| Crystal | Symmetry | Theory | Result |
|---|---|---|---|
| Ni6RhIr | P-6m2 | r²SCAN | nearest-neighbour spacing d(Ni–Ni) 2.49 angstrom; shortest Ni–Ir bond length 2.54 angstrom; shortest Ni–Rh bond length 2.54 angstrom |
| BaGa | I4/mmm | r²SCAN | nearest-neighbour spacing d(Ga–Ga) 2.64 angstrom; nearest-neighbour spacing d(Ba–Ba) 3.35 angstrom; shortest Ba–Ga bond length 3.47 angstrom |
| LuOsPO | P4/nmm | r²SCAN | shortest Lu–O bond length 2.22 angstrom; shortest Os–P bond length 2.33 angstrom |
| Ir3Ga5 | P-4n2 | r²SCAN | shortest Ir–Ga bond length 2.43 angstrom |
| MgCuIn2 | Cmcm | r²SCAN | shortest Cu–In bond length 2.69 angstrom; shortest Mg–Cu bond length 2.80 angstrom |
| RbMgCrCl6 | P312 | r2SCAN+U+rVV10 | shortest Cr–Cl bond length 2.36 angstrom; shortest Mg–Cl bond length 2.49 angstrom; shortest Rb–Cl bond length 3.23 angstrom |
| K2NpW3O12 | R-3m | r2SCAN+U | shortest W–O bond length 1.89 angstrom; shortest Np–O bond length 2.23 angstrom; shortest K–O bond length 2.78 angstrom |
| Hf2MoGa | P4/mmm | r²SCAN | shortest Hf–Mo bond length 2.85 angstrom; shortest Hf–Ga bond length 2.91 angstrom |
| ordered Ba0.8Sr0.2 | I4/m | r²SCAN | shortest Ba–Sr bond length 4.35 angstrom |
| Ag2Au3Ge | P2_1/m | r²SCAN | shortest Au–Ge bond length 2.63 angstrom; shortest Ag–Au bond length 2.78 angstrom |
| ScZr3Zn8 | P3m1 | r²SCAN | nearest-neighbour spacing d(Zn–Zn) 2.55 angstrom; shortest Zr–Zn bond length 3.00 angstrom; shortest Sc–Zn bond length 3.03 angstrom |
| MgGa2O4 | R3m | r²SCAN | shortest Ga–O bond length 1.89 angstrom; shortest Mg–O bond length 1.94 angstrom |